First-principles data

| crystal | space group | method | average volume per atom [Å³/atom] |
|---|---|---|---|
| NaPtAsSeS | P2₁ | rev-vdW-DF2 | 23.3 |
| Ba₃Y₂Zr₂Si₁₆N₂₈ | P3m1 | r²SCAN | 11.9 |